DFT results

SrMg$_2$P$_2$O$_8$ (space group No. 160) by r2SCAN+rVV10 (remark: doubtful: it includes the strain energy of another functional's geometry) => E$_{form}$ -2.84 eV atom⁻¹
HfZrNb$_2$Ga$_2$ (space group No. 129) by DFT (r2SCAN) => average DOS within approximately ±0.4 eV of the Fermi level 0.737 states/eV per atom, ΔE vs. P4/mmm order -0.588 meV atom⁻¹
In$_2$B$_2$As$_3$Sb (space group No. 42) by BEEF-vdW => computed VBM–CBM gap 0.00 eV
FrCsMnF$_5$ (space group No. 47), in the FrRbMnF$_5$ lattice by DFT (PBEsol) => Debye temperature (elastic) 204.2 K
LaLiCu$_2$Ni$_2$ (space group No. 164), (10-10) biaxial strain, ε = -1% by DFT (r2SCAN) => c-axis lattice parameter 6.574 Å, density ρ 6.946 g/cc, mean NN distance 2.502 Å, smallest first-neighbour distance of lanthanum 2.962 Å, longest La–neighbour distance in the first coordination sphere 3.307 Å, strain along the (10-10) plane normal 1.113 %
CuAgAl2S3Te (space group P1), P1 order with 50% unlike pairs by hybrid DFT (HSE06) => computed VBM–CBM gap 1.61 eV
Cu2MnHfS4 (space group I-42m), +1% biaxial strain in the (010) plane by vdW-DF-C09 => magnetic moment 0.00 μB per atom
Sr$_3$ZnO$_4$ (space group No. 221) by PBEsol+U => longitudinal wave velocity of the polycrystalline aggregate 5.847 km s⁻¹, isotropic aggregate V$_S$ 3.360 km s⁻¹, Debye temperature (elastic) 447.3 K